Lu6WO12 (space group R-3, #148)
functional: r2SCAN meta-GGA
K0: 165 GPa